{"formula": "TiHf2SiC4", "sg": "P3m1, #156", "xc": "PET-MAD-S 1.6 (machine-learned potential)", "B0 [GPa]": 159}
{"formula": "CdZnGe", "sg": "Cmcm", "xc": "DFT-r2SCAN", "remark": "doubtful: it relaxed to a cell whose proportions differ from the given one's by over 8%", "average DOS within approximately ±0.2 eV of the Fermi level [states/eV per atom]": 0.268}